First-principles data

## NbTa4Ti3C4 in P3m1
PBEsol results
D(E) averaged from about 0.4 eV below to about 0.4 eV above EF: 0.671 states/eV per atom